Relaxed structures from a DFT study of the aqueous equilibrium [TiO(C2H4NO2)(OH)3(H2O)]²⁻ + C2H5NO2 ⇌ [TiO(C2H4NO2)2(OH)2]²⁻ + 2 H2O; ligand, in any protonation state: glycinate

They can include metastable forms and fragments. Learned potentials proposed many of the starting structures.

A dissolved species (4 C, 10 H, 2 N, 7 O and 1 Ti atoms, charge -2, singlet), relaxed in B3LYP-D4 in a continuum of water:
24
pbc="F F F"
Ti -1.116 -1.3 0.185
N -0.783 1.321 0.581
C 0.53 1.888 0.882
C 1.11 1.418 2.22
O 0.337 0.859 3.051
O 2.329 1.664 2.422
H -1.172 1.779 -0.245
H -1.43 1.528 1.344
H 1.237 1.622 0.083
H 0.516 2.994 0.931
N -0.349 -0.611 -1.873
C 1.084 -0.868 -2.06
C 1.783 -1.026 -0.712
O 3.025 -1.006 -0.653
O 1.012 -1.202 0.296
H -0.546 0.388 -1.946
H -0.9 -1.064 -2.604
H 1.585 -0.081 -2.644
H 1.222 -1.818 -2.601
O -1.303 -2.921 -0.217
O -1.162 -1.309 2.09
O -2.83 -0.559 -0.303
H -0.725 -0.521 2.484
H -3.453 -1.177 -0.712

A dissolved species (4 C, 12 H, 2 N, 8 O and 1 Ti atoms, charge -2, singlet), relaxed in B3LYP-D4 in a continuum of water:
27
pbc="F F F"
Ti -0.831 -0.918 -0.929
N -0.094 -0.394 1.179
C 1.094 -1.094 1.693
C 0.86 -2.589 1.948
O -0.329 -3.011 2.022
O 1.893 -3.292 2.113
H 0.041 0.613 1.278
H -0.889 -0.611 1.785
H 1.924 -0.976 0.984
H 1.422 -0.662 2.656
N 0.326 0.989 -1.587
C 1.379 1.701 -0.849
C 0.858 2.702 0.19
O -0.393 2.843 0.332
O 1.73 3.333 0.836
H -0.368 1.665 -1.914
H 0.742 0.603 -2.438
H 2.026 0.975 -0.334
H 2.028 2.272 -1.534
O -2.064 -2.052 -0.006
O -1.853 -0.638 -2.52
O 0.446 -1.915 -1.343
O -2.296 1.009 -0.104
H -1.617 -2.534 0.721
H -1.533 -1.043 -3.34
H -2.862 1.276 -0.844
H -1.641 1.75 0.006

A dissolved species (4 C, 10 H, 2 N, 7 O and 1 Ti atoms, charge -2, singlet), relaxed in B3LYP-D4 in a continuum of water:
24
pbc="F F F"
Ti -1.175 -1.245 0.42
N -0.671 1.264 1.144
C 0.681 1.79 1.324
C 1.372 2.157 0.006
O 0.66 2.276 -1.031
O 2.617 2.354 0.057
H -1.201 1.885 0.53
H -1.16 1.258 2.04
H 0.701 2.71 1.94
H 1.3 1.048 1.848
N -0.381 -0.428 -1.561
C 0.939 -0.982 -1.876
C 1.697 -1.276 -0.584
O 2.927 -1.459 -0.609
O 0.975 -1.341 0.474
H -0.296 0.59 -1.441
H -1.042 -0.597 -2.32
H 1.543 -0.321 -2.517
H 0.821 -1.942 -2.404
O -1.46 -2.803 -0.125
O -1.198 -1.403 2.342
O -2.841 -0.358 0.054
H -1.298 -2.296 2.699
H -3.51 -0.88 -0.41

A dissolved species (4 C, 10 H, 2 N, 7 O and 1 Ti atoms, charge -2, singlet), relaxed in B3LYP-D4 in a continuum of water:
24
pbc="F F F"
Ti -0.453 -1.378 0.165
N 0.053 1.224 0.471
C -0.362 1.929 1.683
C -1.875 2.153 1.79
O -2.287 2.672 2.863
O -2.61 1.839 0.809
H 1.073 1.217 0.42
H -0.269 1.743 -0.349
H -0.043 1.353 2.565
H 0.104 2.929 1.777
N 0.162 -0.724 -1.965
C 1.561 -1.056 -2.26
C 2.374 -1.159 -0.971
O 3.617 -1.171 -1.026
O 1.695 -1.257 0.111
H 0.005 0.281 -2.055
H -0.468 -1.169 -2.635
H 2.038 -0.334 -2.94
H 1.609 -2.045 -2.743
O -0.611 -3.004 -0.225
O -0.378 -1.337 2.086
O -2.2 -0.724 -0.199
H -0.402 -2.191 2.54
H -2.333 0.209 0.085

A dissolved species (4 C, 10 H, 2 N, 7 O and 1 Ti atoms, charge -2, singlet), relaxed in B3LYP-D4 in a continuum of water:
24
pbc="F F F"
Ti -1.959 -0.894 0.461
N -1.269 1.238 0.71
C -1.52 2.07 -0.47
C -1.603 1.197 -1.719
O -1.76 -0.058 -1.505
O -1.543 1.715 -2.848
H -0.252 1.129 0.86
H -1.664 1.659 1.551
H -0.755 2.849 -0.616
H -2.493 2.578 -0.37
N 4.088 -0.227 -0.216
C 2.891 -1.033 -0.401
C 1.564 -0.483 0.153
O 0.546 -1.214 -0.033
O 1.555 0.63 0.742
H 3.965 0.69 -0.65
H 4.242 -0.048 0.777
H 3.04 -2.026 0.055
H 2.733 -1.218 -1.477
O -1.914 -2.656 -0.319
O -1.314 -1.21 2.245
O -3.6 -0.651 0.684
H -1.018 -2.924 -0.571
H -1.961 -1.114 2.958

A dissolved species (4 C, 10 H, 2 N, 7 O and 1 Ti atoms, charge -2, singlet), relaxed in B3LYP-D4 in a continuum of water:
24
pbc="F F F"
Ti -0.529 1.811 -0.772
N -0.277 1.397 1.442
C -1.297 0.474 1.953
C -1.797 -0.421 0.824
O -1.5 -0.025 -0.362
O -2.463 -1.438 1.076
H -0.274 2.272 1.967
H 0.654 0.977 1.55
H -0.934 -0.147 2.785
H -2.164 1.047 2.317
N 0.822 -2.34 -1.787
C 1.16 -2.216 -0.374
C 1.583 -0.807 0.046
O 1.521 0.133 -0.797
O 1.93 -0.657 1.252
H 0.052 -1.709 -2.017
H 0.487 -3.285 -1.977
H 1.993 -2.898 -0.134
H 0.332 -2.492 0.309
O 0.968 3.003 -0.606
O -0.461 1.312 -2.628
O -1.818 2.873 -0.706
H 1.802 2.509 -0.569
H 0.208 0.629 -2.791

A dissolved species (4 C, 10 H, 2 N, 7 O and 1 Ti atoms, charge -2, singlet), relaxed in B3LYP-D4 in a continuum of water:
24
pbc="F F F"
Ti -1.57 -0.691 0.183
N -1.036 1.391 0.872
C -1.644 2.443 0.051
C -1.965 1.904 -1.34
O -1.944 0.626 -1.455
O -2.248 2.688 -2.263
H -0.008 1.422 0.79
H -1.263 1.516 1.859
H -1.008 3.337 -0.039
H -2.599 2.76 0.499
N 2.831 -2.356 -0.419
C 2.957 -1.003 0.102
C 1.789 -0.034 -0.144
O 0.815 -0.42 -0.849
O 1.875 1.107 0.394
H 1.995 -2.8 -0.035
H 2.693 -2.332 -1.43
H 3.863 -0.529 -0.315
H 3.114 -1.041 1.193
O -1.487 -2.166 -1.05
O -0.478 -1.321 1.633
O -3.125 -0.797 0.788
H -0.627 -2.212 -1.496
H -0.931 -1.494 2.47

A dissolved species (4 C, 10 H, 2 N, 7 O and 1 Ti atoms, charge -2, singlet), relaxed in B3LYP-D4 in a continuum of water:
24
pbc="F F F"
Ti -0.954 -1.918 0.231
N -1.573 -0.149 1.513
C -2.205 0.931 0.748
C -1.792 0.849 -0.719
O -1.272 -0.264 -1.085
O -1.996 1.814 -1.477
H -0.678 0.162 1.897
H -2.154 -0.435 2.302
H -1.971 1.931 1.144
H -3.299 0.809 0.778
N 3.143 1.782 -1.507
C 2.181 1.422 -0.471
C 1.845 -0.068 -0.421
O 1.173 -0.452 0.583
O 2.194 -0.817 -1.374
H 2.788 1.51 -2.425
H 3.259 2.796 -1.53
H 1.2 1.933 -0.572
H 2.574 1.711 0.516
O 0.123 -2.724 -1.121
O -0.244 -2.685 1.849
O -2.439 -2.678 0.075
H 0.941 -2.203 -1.28
H -0.842 -3.26 2.346

A dissolved species with 12 outer waters (4 C, 34 H, 2 N, 19 O and 1 Ti atoms, charge -2, singlet), relaxed in B3LYP-D4 in a continuum of water:
60
pbc="F F F"
Ti -0.385 1.043 0.001
N 0.122 1.466 2.167
C -0.856 0.845 3.068
C -1.43 -0.395 2.399
O -1.223 -0.483 1.139
O -2.074 -1.239 3.051
H 0.177 2.474 2.323
H 1.052 1.08 2.357
H -0.434 0.583 4.049
H -1.695 1.538 3.235
N 1.169 -2.15 -1.703
C 1.148 -2.748 -0.373
C 1.482 -1.764 0.746
O 1.731 -0.56 0.466
O 1.485 -2.226 1.925
H 0.776 -2.809 -2.379
H 2.123 -1.939 -1.998
H 1.828 -3.612 -0.262
H 0.134 -3.126 -0.17
O 1.054 2.233 -0.493
O -0.54 -0.068 -1.524
O -1.709 2.082 -0.097
H 1.892 1.813 -0.784
H 0.152 -0.804 -1.629
O 0.29 3.767 -2.573
H 1.079 4.229 -2.893
H 0.598 3.249 -1.78
O 2.259 -0.343 3.734
H 3.166 -0.115 3.481
H 1.981 -1.026 3.069
O -2.427 -2.115 -1.335
H -1.811 -1.343 -1.327
H -2.441 -2.459 -0.416
O -1.382 4.474 1.282
H -1.554 3.635 0.794
H -0.403 4.549 1.253
O -2.528 -3.274 1.27
H -3.362 -3.729 1.461
H -2.469 -2.537 1.932
O -0.151 -4.417 2.398
H 0.468 -3.666 2.235
H -0.991 -4.119 1.991
O 3.254 0.697 -1.394
H 2.947 0.523 -2.313
H 2.748 0.074 -0.822
O -1.156 -3.989 -2.896
H -1.418 -3.788 -3.806
H -1.626 -3.313 -2.345
O -0.189 1.297 -3.825
H -0.395 0.79 -2.993
H -0.047 2.216 -3.505
O 1.44 4.43 0.996
H 1.36 3.594 0.457
H 1.879 4.157 1.815
O 2.345 0.293 -4.002
H 1.432 0.685 -4.004
H 2.847 0.82 -4.641
O -4.041 1.482 1.178
H -4.486 2.333 1.294
H -3.195 1.705 0.715

A dissolved species with 12 outer waters (4 C, 34 H, 2 N, 19 O and 1 Ti atoms, charge -2, singlet), relaxed in B3LYP-D4 in a continuum of water:
60
pbc="F F F"
Ti -0.145 1.139 -0.634
N 0.24 1.035 1.602
C -0.591 0.029 2.275
C -1.129 -0.961 1.254
O -0.951 -0.652 0.03
O -1.716 -2.003 1.617
H 0.094 1.963 2.011
H 1.231 0.816 1.729
H -0.046 -0.517 3.059
H -1.46 0.511 2.748
N 1.395 -3.235 -0.408
C 1.963 -2.578 0.768
C 2.344 -1.121 0.521
O 1.96 -0.554 -0.54
O 2.976 -0.536 1.446
H 0.633 -2.67 -0.788
H 0.986 -4.13 -0.137
H 2.863 -3.119 1.099
H 1.273 -2.562 1.633
O 1.227 2.437 -0.66
O -0.167 0.482 -2.422
O -1.567 2.07 -0.598
H 2.103 2.259 -0.248
H 0.651 0.083 -2.781
O -2.319 -3.426 -0.684
H -2.11 -2.952 0.158
H -1.704 -4.174 -0.704
O 2.203 -1.019 -3.208
H 1.63 -1.775 -3.472
H 2.178 -1.008 -2.224
O -2.725 2.885 1.799
H -1.931 3.29 2.208
H -2.374 2.542 0.947
O -1.97 4.671 -1.164
H -1.873 3.697 -0.986
H -2.725 4.945 -0.623
O -3.917 0.779 -1.121
H -4.607 1.391 -0.827
H -3.068 1.251 -0.928
O 3.488 -3.671 -2.141
H 2.696 -3.52 -1.539
H 3.494 -2.879 -2.702
O 0.481 -3.093 -3.94
H -0.342 -2.682 -3.561
H 0.69 -3.828 -3.344
O -1.667 -1.797 -2.89
H -1.196 -0.969 -2.624
H -1.873 -2.281 -2.059
O -0.236 3.9 2.631
H 0.046 4.352 1.791
H -0.094 4.543 3.341
O 3.645 1.962 0.659
H 3.427 1.048 0.988
H 3.663 2.519 1.451
O 0.48 4.879 0.206
H -0.384 4.982 -0.252
H 0.807 4.001 -0.133
O -1.984 -2.615 4.284
H -1.88 -2.362 3.336
H -2.114 -1.774 4.747

A dissolved species with 12 outer waters (4 C, 34 H, 2 N, 19 O and 1 Ti atoms, charge -2, singlet), relaxed in B3LYP-D4 in a continuum of water:
60
pbc="F F F"
Ti -0.576 -1.125 1.264
N -0.595 1.27 1.6
C 0.604 1.985 2.048
C 1.559 2.313 0.904
O 1.083 2.382 -0.265
O 2.768 2.532 1.195
H -0.971 1.737 0.772
H -1.318 1.357 2.315
H 0.355 2.955 2.518
H 1.138 1.39 2.799
N 0.201 -0.538 -0.775
C 1.594 -0.968 -0.935
C 2.282 -0.967 0.422
O 3.526 -1.01 0.505
O 1.504 -0.932 1.437
H 0.153 0.48 -0.854
H -0.389 -0.924 -1.512
H 2.159 -0.343 -1.641
H 1.62 -2.002 -1.311
O -0.613 -2.786 0.907
O -0.731 -1.132 3.175
O -2.375 -0.656 0.68
H -0.746 -2.028 3.552
H -2.88 -1.433 0.398
O 0.252 -1.218 -4.177
H -0.65 -1.368 -3.784
H 0.178 -1.506 -5.098
O -2.573 0.464 4.426
H -3.139 0.707 3.663
H -1.889 -0.126 4.023
O -0.973 2.614 -2.12
H -0.356 2.608 -1.358
H -0.438 2.224 -2.855
O -4.027 0.971 2.05
H -3.422 0.389 1.515
H -3.884 1.864 1.703
O -2.891 0.709 -1.63
H -2.671 0.306 -0.755
H -2.2 1.399 -1.782
O 0.669 1.518 -4.06
H 0.56 0.539 -4.087
H 1.495 1.69 -3.551
O -2.182 -1.553 -3.044
H -2.459 -0.73 -2.57
H -2.173 -2.264 -2.359
O -0.737 -4.227 3.221
H -1.661 -4.491 3.34
H -0.714 -3.789 2.332
O 4.604 1.38 -0.587
H 4.021 1.895 0.018
H 4.37 0.456 -0.364
O -2.067 -3.606 -1.195
H -1.537 -3.326 -0.398
H -2.934 -3.859 -0.845
O 4.111 0.66 2.775
H 4.006 -0.06 2.12
H 3.619 1.397 2.35
O 2.718 2.38 -2.431
H 3.501 1.935 -2.042
H 2.123 2.461 -1.642

A dissolved species with 12 outer waters (4 C, 34 H, 2 N, 19 O and 1 Ti atoms, charge -2, singlet), relaxed in B3LYP-D4 in a continuum of water:
60
pbc="F F F"
Ti -0.806 -0.932 0.836
N -0.426 1.344 1.512
C 0.918 1.863 1.782
C 1.687 2.218 0.515
O 1.028 2.551 -0.51
O 2.95 2.194 0.574
H -0.914 1.979 0.878
H -0.961 1.363 2.384
H 0.887 2.792 2.382
H 1.492 1.127 2.356
N -0.443 -0.101 -1.224
C 0.8 -0.637 -1.79
C 1.764 -0.962 -0.661
O 2.971 -1.179 -0.882
O 1.243 -1.006 0.506
H -0.354 0.913 -1.131
H -1.238 -0.275 -1.849
H 1.277 0.049 -2.505
H 0.59 -1.58 -2.318
O -1.167 -2.515 0.296
O -0.45 -1.263 2.711
O -2.592 -0.201 0.829
H -0.628 -2.191 2.951
H -3.263 -0.873 0.638
O -3.358 1.62 -0.931
H -4.207 1.987 -0.646
H -3.073 0.989 -0.205
O -3.086 -0.454 -2.842
H -3.308 0.286 -2.238
H -3.222 -1.268 -2.306
O -3.339 -2.748 -1.266
H -3.281 -3.581 -1.756
H -2.523 -2.72 -0.698
O 0.632 -4.218 -0.832
H -0.003 -3.582 -0.418
H 1.503 -3.924 -0.528
O 4.026 -0.143 1.633
H 3.679 0.746 1.386
H 3.794 -0.681 0.849
O -1.366 3.391 -1.632
H -2.081 2.783 -1.329
H -0.577 3.14 -1.105
O 4.256 1.214 -1.682
H 3.861 1.664 -0.899
H 3.905 0.304 -1.596
O -1.158 -4.159 2.492
H -2.073 -4.279 2.786
H -1.231 -3.664 1.639
O 2.229 2.738 -2.941
H 1.804 2.748 -2.046
H 3.001 2.155 -2.786
O -1.444 0.466 4.519
H -2.407 0.427 4.42
H -1.099 -0.212 3.878
O 2.204 -1.085 3.641
H 2.786 -0.764 2.918
H 1.297 -1.108 3.258
O -0.338 2.27 -4.014
H 0.613 2.33 -3.779
H -0.782 2.656 -3.226
